- H-elimination step cyclo[CH₂CHCHCHCHCHCHCH]* → cyclo[CHCHCHCHCHCHCHCH]* + H* on an Cu(111) slab: optB88-vdW//rev-vdW-DF2 (remark: not checked against measurements) reaction energy with each species adsorbed separately -0.07 eV
- surface reaction CCC(C)O_ads → CCO_ads + C2_ads over Ru(10-11): RPBE//rev-vdW-DF2 (remark: not checked against measurements) reaction energy with each species adsorbed separately -0.47 eV
- cyclo[C(CH₂CH₃)(O)CHCHCHCH](ad) → C5H4Et(ad) + O(ad) on cobalt (0001): RPBE//rev-vdW-DF2 (remark: not checked against measurements) reaction energy with each species adsorbed separately -1.05 eV
- hydroxylated α-Al2O3(0001), with 15.3 bridging OH per nm², reaction OH* + EtSH → SEt* + H2O (surface group's replacement), 1.37 nm² cell: ωB97M-V//r²SCAN+rVV10 (remark: not checked against measurements; the product isn't quite the equation's) ΔE_rxn from the separated reactants to the separated products 2.53 eV, reaction energy from separated reactants to adsorbed products, before desorption 1.59 eV, ΔE_des of the gaseous product 0.94 eV
- bare molybdenum(110), reaction MoCl5 → MoCl5* (between the inhibitors) at a full inhibitor layer of butanethiol (bound by BuSH → C4H9S* + ½ H2; 5.9 per nm²), less one molecule per cell,, supercell area of 1.54 nm²: optB88-vdW//r²SCAN+rVV10 (remark: not checked against measurements; the inhibitors move aside, over an unknown barrier) E(adsorbed products) − E(separated reactants) -3.68 eV
- bare tungsten(110), reaction C2H5S* → C2H5* + S* at a full inhibitor layer of ethanethiol (bound by EtSH → C2H5S* + ½ H2; 6.1 per nm²), supercell area of 1.48 nm²: RPBE//r²SCAN+rVV10 (remark: r2SCAN+rVV10 missed its lab check on layers' densities and losses; other bonds change too; the products may lie far above their lowest places) ΔEr (products adsorbed on the surface) 0.14 eV
- scission of surface-bound CCC into surface-bound C2 and a carbon adatom on the Al termination of Al₃Ta(110): RPBE//rev-vdW-DF2 (remark: not checked against measurements) reaction energy with each species adsorbed separately 2.16 eV
- amorphous MoO₃, OH coverage 4.1 nm⁻² (native MoOx model), reaction O-H* + Hf(NMe2)4 → O-Hf(NMe2)3* + HNMe2 (Hf(NMe2)4 = tetrakis(dimethylamido)hafnium) at a full inhibitor layer of ethanol (bound by EtOH + OH* → C2H5O* + H2O; 3.4 per nm²), supercell area of 1.46 nm²: rev-vdW-DF2//r²SCAN+rVV10 (remark: not checked against measurements; a structure isn't fully relaxed; may be too low, as electrons probably enter the slab's coarsely sampled conduction band; one patch of a glass that a learned potential made) E(adsorbed products) − E(separated reactants) -2.35 eV
- (101)-oriented alpha-cristobalite SiO₂ with a silanol number of 4.9 OH/nm2 (all single silanols), reaction O-AlMe2* + OH → O-AlMe(OH)* + Me (ligand's substitution by a radical; following O-H* + AlMe3 → O-AlMe2* + CH4; the grafted Al is bonded to one O and one OH of the surface), simulation cell of area 1.63 nm²: r²SCAN+rVV10 (remark: not checked against measurements) ΔE_rxn (separated reactants → separated products) -2.36 eV, reaction energy ΔE at the best site sampled, with reactants and products at infinite separation -2.49 eV, reaction energy from isolated reactants to adsorbed products (before desorption) -2.55 eV, energy required to desorb the gaseous product 0.20 eV
- reaction N2* → 2 N* on Ru/Si-terminated CsCl-type RuSi(110): optB88-vdW//rev-vdW-DF2 (remark: not checked against measurements) reaction energy with each species adsorbed separately 0.34 eV
- bare Ir(111), reaction InMe3 → InMe2* + Me* (dissociative adsorption), 1.02 nm² cell: RPBE//r²SCAN+rVV10 (remark: not checked against measurements) energy of reaction, from isolated reactants to product -1.07 eV
- reaction cyclo[CCCHCHCHCH]* → CCHCHCHCHC* on Si-terminated TiSi(210) (axes b < c < a): optB88-vdW//rev-vdW-DF2 (remark: not checked against measurements) reaction energy with each species adsorbed separately -0.04 eV
- MoO(OH)* dissociation to MoO* + OH* on Si-terminated MoSi₂(112) (tetragonal phase): r²SCAN+rVV10//rev-vdW-DF2 (remark: this method puts whole depositions too far uphill) reaction energy with each species adsorbed separately -0.33 eV
- AlFI₃* ⟶ AlFI₂* + I* at the Al-terminated (110) facet of γ-phase TiAl: r²SCAN+rVV10//rev-vdW-DF2 (remark: this method puts whole depositions too far uphill; the slab's lower magnetic state isn't used) reaction energy with each species adsorbed separately -0.71 eV
- amorphous HfO2 with 6.7 OH per nm², reaction OH* + Hthd → thd* + H2O (Hthd = 2,2,6,6-tetramethyl-3,5-heptanedione (enol)), 2.39 nm² cell: optB88-vdW//r²SCAN+rVV10 (remark: not checked against measurements; one patch of a glass that a learned potential made; other bonds change too) ΔE_rxn (separated reactants → separated products) -0.64 eV, gaseous product desorption energy 0.91 eV
- the reaction CH3C* → CH2C* + H* on Al/Co-terminated CoAl(110): optB88-vdW//rev-vdW-DF2 (remark: not checked against measurements) reaction energy with each species adsorbed separately -0.13 eV